Within DFT-r2SCAN, the Ba-Sr-Ca-Sn compound Ba3SrCa4Sn4 in Pm, monoclinic is found to have a V/N of 37.4 Å^3/atom.
Within PET-MAD-S 1.6+D3(BJ) (machine-learned potential), K2Sn3Te5 in C2/m is found to have a V/N of 35.7 Å^3/atom.
the Co-Pt compound Co2Pt in C2/m, monoclinic was studied in DFT-r2SCAN, where its V/N equals 12.6 Å^3/atom.
Within DFT-r2SCAN, AlIn2As2Sb in C2/m, monoclinic is found to have a V/N of 23.0 Å^3/atom.